DFT results

| crystal | symmetry | system | theory | remark | formation energy [eV] |
|---|---|---|---|---|---|
| In2GaTe2Se | I4mm | neutral Te-on-Ga antisite, 30-atom cell, from the pure elements | r2SCAN+D3(BJ) | doubtful: it includes the strain energy of another functional's geometry | 0.66 |
| Ba₂PbSe₄Sr | P2/m, No. 10 | neutral selenium monovacancy (next to 3 Ba, 1 Pb and 2 Sr), 32-atom cell, from the pure elements | r2SCAN+rVV10 | - | 4.55 |